a free-standing (110) film of 8 cation layers cut from monoclinic (P21/c) Hf0.5Zr0.5O2, Hf and Zr in alternate planes, with 3 H2O taken up on each face per 38 Å² cell / r2SCAN+rVV10 (remark: not checked against measurements; sensitive to the arrangement of H) / ⟨dM–O⟩ for μ_3-O at the lower-E_vac surface 2.09 angstrom / mean net Bader charge of O with 3 nearest-neighbor cations at the face with the lower E_vac -1.30 e / mean bond length of OH with 1 nearest-neighbour cation at the face of lower vacuum energy 2.11 angstrom / ⟨q_Bader⟩ for OH coordinated by 1 cation on the lower-E_vac surface -0.70 e / average cation–OH bond length for OH coordinated to 2 cations on the lower-vacuum-level face 2.17 angstrom / average net Bader charge of OH with 2 cation neighbors at the lower-vacuum-level surface -0.69 e
free-standing HfO2 slab (parent phase: tetragonal P42/nmc, orientation: (101), cation layers: 5), reference cell for hkl: 3.6 × 3.6 × 5.2 Å, adsorbate loading per face: 6 H2O per 45 Å² / r2SCAN+rVV10 (remark: not checked against measurements) / mean d(M–O_3c) at the surface 2.08 angstrom / average Bader charge of 3-fold coordinated surface O -1.29 e / mean d(M–O_4c) at the surface 2.23 angstrom / average Bader charge of 4-fold coordinated surface O -1.33 e / mean metal–ligand bond length of surface OH species attached to 1 metal centre 2.11 angstrom / average Bader charge per surface OH with 1 cation neighbor -0.69 e